DFT results

## Ba16Re6O37 (C2/m)
DFT-r2SCAN results
minimum interband spacing to the next-higher band over near-edge electron states: 0.20 eV
closest approach in energy of the top valence band to the next lower band around the VBM: 0.10 eV
abs(Ec↑ − Ec↓): 0.00 eV
depth of the highest opposite-spin valence state below the valence band maximum: 0.00 eV
heavier-carrier mean m*: 1.58 m_e